Relaxed structures from a DFT study of atomic H adsorbed on Mo(321) precovered with 5.4 I per nm²

They can include metastable forms and reference structures, such as a clean host or a free molecule. Learned potentials proposed many of the starting structures, and made any amorphous part.

A slab (HI6Mo66), relaxed in rev-vdW-DF2 with the first 30 atoms held:
73
Lattice="9.9571 0 0 -1.9914 11.1768 0 0 0 25" pbc="T T F"
Mo 0 0 6
Mo 7.966 1.863 6
Mo 5.974 3.726 6
Mo 3.983 5.588 6
Mo 1.991 7.451 6
Mo 0 9.314 6
Mo 2.987 0.532 6.841
Mo 0.996 2.395 6.841
Mo 8.961 4.258 6.841
Mo 6.97 6.121 6.841
Mo 4.978 7.983 6.841
Mo 2.987 9.846 6.841
Mo 5.974 1.065 7.683
Mo 3.983 2.927 7.683
Mo 1.991 4.79 7.683
Mo 0 6.653 7.683
Mo 7.966 8.516 7.683
Mo 5.974 10.379 7.683
Mo 8.961 1.597 8.525
Mo 6.97 3.46 8.525
Mo 4.978 5.322 8.525
Mo 2.987 7.185 8.525
Mo 0.996 9.048 8.525
Mo -0.996 10.911 8.525
Mo 3.983 0.266 9.366
Mo 1.991 2.129 9.366
Mo 0 3.992 9.366
Mo 7.966 5.854 9.366
Mo 5.974 7.717 9.366
Mo 3.983 9.58 9.366
Mo 6.987 0.801 10.215
Mo 4.989 2.663 10.232
Mo 3.011 4.517 10.211
Mo 1.028 6.389 10.21
Mo -0.981 8.242 10.21
Mo 6.992 10.11 10.21
Mo 0.027 1.311 11.05
Mo 8.006 3.163 11.067
Mo 6.014 5.044 11.052
Mo 4.039 6.898 11.057
Mo 2.037 8.778 11.051
Mo 0.046 10.633 11.082
Mo 5.011 9.309 11.833
Mo 2.981 1.859 11.911
Mo 1.009 3.706 11.886
Mo -0.968 5.566 11.892
Mo 7.007 7.447 11.913
Mo 3.015 11.167 11.912
Mo 5.983 2.341 12.742
Mo 2.042 6.088 12.679
Mo 0.013 7.913 12.729
Mo 7.97 0.494 12.763
Mo 4.023 4.204 12.78
Mo 7.952 9.819 12.762
Mo 0.98 1.103 13.546
Mo 8.965 2.906 13.502
Mo 7 4.837 13.463
Mo 4.974 6.707 13.496
Mo 3.003 8.522 13.463
Mo 1.029 10.411 13.534
Mo 0.036 5.312 14.239
H -0.89 10.492 14.22
Mo 1.97 3.55 14.296
Mo 7.959 7.174 14.318
Mo 5.965 9.045 14.312
Mo 4.048 10.845 14.278
Mo 3.931 1.508 14.359
I 1.01 8.215 15.5
I 4.047 5.029 15.628
I 8.167 4.061 16.031
I 1.658 1.629 16.312
I 5.575 0.925 16.651
I 7.007 8.319 16.752

A slab (HI6Mo66), relaxed in rev-vdW-DF2 with the first 30 atoms held:
73
Lattice="9.9571 0 0 -1.9914 11.1768 0 0 0 25" pbc="T T F"
Mo 0 0 6
Mo 7.966 1.863 6
Mo 5.974 3.726 6
Mo 3.983 5.588 6
Mo 1.991 7.451 6
Mo 0 9.314 6
Mo 2.987 0.532 6.841
Mo 0.996 2.395 6.841
Mo 8.961 4.258 6.841
Mo 6.97 6.121 6.841
Mo 4.978 7.983 6.841
Mo 2.987 9.846 6.841
Mo 5.974 1.065 7.683
Mo 3.983 2.927 7.683
Mo 1.991 4.79 7.683
Mo 0 6.653 7.683
Mo 7.966 8.516 7.683
Mo 5.974 10.379 7.683
Mo 8.961 1.597 8.525
Mo 6.97 3.46 8.525
Mo 4.978 5.322 8.525
Mo 2.987 7.185 8.525
Mo 0.996 9.048 8.525
Mo -0.996 10.911 8.525
Mo 3.983 0.266 9.366
Mo 1.991 2.129 9.366
Mo 0 3.992 9.366
Mo 7.966 5.854 9.366
Mo 5.974 7.717 9.366
Mo 3.983 9.58 9.366
Mo 6.987 0.802 10.22
Mo 4.996 2.666 10.213
Mo 3.002 4.527 10.221
Mo 1.013 6.391 10.212
Mo -0.978 8.252 10.219
Mo 6.988 10.12 10.215
Mo 0.05 1.319 11.076
Mo 8.008 3.179 11.074
Mo 6.016 5.044 11.061
Mo 4.021 6.9 11.064
Mo 2.034 8.767 11.064
Mo 0.043 10.627 11.065
Mo 5.006 0.004 11.841
Mo 6.994 7.452 11.839
Mo 3.023 1.848 11.907
Mo 1.011 3.721 11.856
Mo -0.968 5.577 11.908
Mo 5.008 9.289 11.912
Mo 7.938 0.463 12.741
Mo 3.974 4.192 12.735
Mo -0.001 7.921 12.735
Mo 5.986 2.351 12.767
Mo 2.01 6.061 12.764
Mo 7.983 9.768 12.761
Mo 1.018 1.141 13.525
Mo 8.955 2.96 13.524
Mo 6.952 4.912 13.487
Mo 4.984 6.652 13.497
Mo 2.981 8.63 13.494
Mo 1.009 10.371 13.492
H 9.128 1.18 14.192
Mo 4.029 1.507 14.299
Mo 1.959 3.462 14.324
Mo 0.048 5.232 14.303
Mo 7.942 7.198 14.329
Mo 6.027 8.945 14.3
Mo 3.954 10.902 14.325
I 6.865 3.01 15.526
I 2.964 6.652 15.511
I -0.941 10.293 15.529
I 3.023 2.547 16.728
I -0.939 6.274 16.731
I 5.077 10.053 16.718

A slab (HI6Mo66), relaxed in rev-vdW-DF2 with the first 30 atoms held:
73
Lattice="9.9571 0 0 -1.9914 11.1768 0 0 0 25" pbc="T T F"
Mo 0 0 6
Mo 7.966 1.863 6
Mo 5.974 3.726 6
Mo 3.983 5.588 6
Mo 1.991 7.451 6
Mo 0 9.314 6
Mo 2.987 0.532 6.841
Mo 0.996 2.395 6.841
Mo 8.961 4.258 6.841
Mo 6.97 6.121 6.841
Mo 4.978 7.983 6.841
Mo 2.987 9.846 6.841
Mo 5.974 1.065 7.683
Mo 3.983 2.927 7.683
Mo 1.991 4.79 7.683
Mo 0 6.653 7.683
Mo 7.966 8.516 7.683
Mo 5.974 10.379 7.683
Mo 8.961 1.597 8.525
Mo 6.97 3.46 8.525
Mo 4.978 5.322 8.525
Mo 2.987 7.185 8.525
Mo 0.996 9.048 8.525
Mo -0.996 10.911 8.525
Mo 3.983 0.266 9.366
Mo 1.991 2.129 9.366
Mo 0 3.992 9.366
Mo 7.966 5.854 9.366
Mo 5.974 7.717 9.366
Mo 3.983 9.58 9.366
Mo 6.985 0.801 10.214
Mo 4.995 2.669 10.216
Mo 3.006 4.532 10.21
Mo 1.012 6.393 10.219
Mo -0.975 8.258 10.208
Mo 6.982 10.117 10.23
Mo 0.034 1.313 11.069
Mo 8.007 3.175 11.066
Mo 6.016 5.041 11.065
Mo 4.03 6.906 11.064
Mo 2.031 8.769 11.067
Mo 0.038 10.631 11.066
Mo 3.009 1.87 11.833
Mo -0.968 5.595 11.835
Mo 1.022 3.707 11.906
Mo 7.004 7.433 11.906
Mo 4.997 9.324 11.864
Mo 3.002 11.175 11.899
Mo 5.967 2.326 12.738
Mo 1.988 6.064 12.732
Mo 7.964 9.773 12.737
Mo 7.96 0.469 12.802
Mo 3.995 4.202 12.761
Mo 0.015 7.93 12.766
Mo 0.998 1.06 13.494
Mo 8.95 3.055 13.491
Mo 6.984 4.786 13.497
Mo 4.968 6.774 13.5
Mo 2.994 8.518 13.481
Mo 0.989 10.511 13.498
Mo 3.964 1.6 14.325
Mo 2.026 3.372 14.281
Mo -0.008 5.328 14.319
Mo 8.022 7.085 14.294
Mo 5.932 9.001 14.351
Mo 3.996 10.867 14.353
I 8.96 1.118 15.517
I 4.978 4.803 15.504
I 1.001 8.538 15.504
H 4.781 9.737 15.613
I 1.098 4.465 16.716
I 7.147 8.12 16.719
I 4.985 0.833 16.762

A slab (HI6Mo66), relaxed in rev-vdW-DF2 with the first 30 atoms held:
73
Lattice="9.9571 0 0 -1.9914 11.1768 0 0 0 25" pbc="T T F"
Mo 0 0 6
Mo 7.966 1.863 6
Mo 5.974 3.726 6
Mo 3.983 5.588 6
Mo 1.991 7.451 6
Mo 0 9.314 6
Mo 2.987 0.532 6.841
Mo 0.996 2.395 6.841
Mo 8.961 4.258 6.841
Mo 6.97 6.121 6.841
Mo 4.978 7.983 6.841
Mo 2.987 9.846 6.841
Mo 5.974 1.065 7.683
Mo 3.983 2.927 7.683
Mo 1.991 4.79 7.683
Mo 0 6.653 7.683
Mo 7.966 8.516 7.683
Mo 5.974 10.379 7.683
Mo 8.961 1.597 8.525
Mo 6.97 3.46 8.525
Mo 4.978 5.322 8.525
Mo 2.987 7.185 8.525
Mo 0.996 9.048 8.525
Mo -0.996 10.911 8.525
Mo 3.983 0.266 9.366
Mo 1.991 2.129 9.366
Mo 0 3.992 9.366
Mo 7.966 5.854 9.366
Mo 5.974 7.717 9.366
Mo 3.983 9.58 9.366
Mo 6.988 0.797 10.232
Mo 4.995 2.657 10.221
Mo 3.016 4.514 10.224
Mo 1.019 6.388 10.203
Mo -0.977 8.248 10.211
Mo 6.985 10.12 10.215
Mo 0.025 10.633 11.032
Mo 0.044 1.31 11.064
Mo 8.01 3.169 11.078
Mo 6.023 5.036 11.054
Mo 4.023 6.912 11.062
Mo 2.043 8.767 11.065
Mo 6.995 7.455 11.815
Mo 3.012 1.834 11.936
Mo 1.02 3.713 11.87
Mo -0.968 5.574 11.906
Mo 5.003 9.3 11.926
Mo 3.008 11.164 11.881
Mo 7.99 0.492 12.745
Mo 4.017 4.207 12.743
Mo 2.012 6.086 12.73
Mo -0.006 7.932 12.721
Mo 6.004 2.329 12.775
Mo 7.972 9.808 12.772
Mo 0.995 1.103 13.542
Mo 8.965 2.925 13.501
Mo 6.975 4.914 13.477
Mo 5.011 6.665 13.482
Mo 2.984 8.531 13.542
Mo 1.021 10.342 13.472
H -0.823 10.474 14.225
Mo 3.973 1.527 14.313
Mo 1.958 3.558 14.252
Mo 0.002 5.279 14.283
Mo 7.956 7.199 14.321
Mo 6.091 8.966 14.284
Mo 3.911 10.888 14.327
I 6.812 2.988 15.516
I 3.2 5.865 15.517
I 1.943 9.595 16.054
I 1.826 1.745 16.341
I 5.745 10.385 16.579
I -0.841 6.473 16.715

A slab (HI6Mo66), relaxed in rev-vdW-DF2 with the first 30 atoms held:
73
Lattice="9.9571 0 0 -1.9914 11.1768 0 0 0 25" pbc="T T F"
Mo 0 0 6
Mo 7.966 1.863 6
Mo 5.974 3.726 6
Mo 3.983 5.588 6
Mo 1.991 7.451 6
Mo 0 9.314 6
Mo 2.987 0.532 6.841
Mo 0.996 2.395 6.841
Mo 8.961 4.258 6.841
Mo 6.97 6.121 6.841
Mo 4.978 7.983 6.841
Mo 2.987 9.846 6.841
Mo 5.974 1.065 7.683
Mo 3.983 2.927 7.683
Mo 1.991 4.79 7.683
Mo 0 6.653 7.683
Mo 7.966 8.516 7.683
Mo 5.974 10.379 7.683
Mo 8.961 1.597 8.525
Mo 6.97 3.46 8.525
Mo 4.978 5.322 8.525
Mo 2.987 7.185 8.525
Mo 0.996 9.048 8.525
Mo -0.996 10.911 8.525
Mo 3.983 0.266 9.366
Mo 1.991 2.129 9.366
Mo 0 3.992 9.366
Mo 7.966 5.854 9.366
Mo 5.974 7.717 9.366
Mo 3.983 9.58 9.366
Mo 6.982 0.803 10.229
Mo 5 2.661 10.209
Mo 2.992 4.541 10.204
Mo 1.02 6.386 10.215
Mo -0.974 8.259 10.229
Mo 6.987 10.097 10.217
Mo 8 3.169 11.039
Mo 0.03 1.304 11.066
Mo 6.019 5.028 11.055
Mo 4.029 6.916 11.079
Mo 2.039 8.776 11.059
Mo 0.035 10.641 11.064
Mo 5 0.001 11.885
Mo 3.005 1.865 11.859
Mo 1.009 3.723 11.903
Mo -0.969 5.568 11.871
Mo 6.992 7.426 11.914
Mo 5.006 9.323 11.891
Mo 4.002 4.202 12.69
Mo 0.008 7.935 12.703
Mo 7.984 0.491 12.761
Mo 5.982 2.317 12.774
Mo 1.999 6.11 12.764
Mo 7.958 9.784 12.81
Mo 1.028 1.14 13.489
Mo 8.947 2.932 13.504
Mo 6.979 4.773 13.474
Mo 4.986 6.719 13.483
Mo 2.963 8.585 13.522
Mo 1.011 10.393 13.457
Mo 4 1.657 14.313
Mo 1.959 3.378 14.253
Mo -0.063 5.406 14.309
Mo 7.992 7.067 14.299
Mo 5.926 9.016 14.353
Mo 3.991 10.873 14.364
I 4.926 4.45 15.448
I -0.955 10.438 15.52
H 5.166 10.134 15.616
I 1.909 6.998 15.652
I -0.139 3.356 16.267
I 6.738 7.633 16.728
I 4.932 0.649 16.763
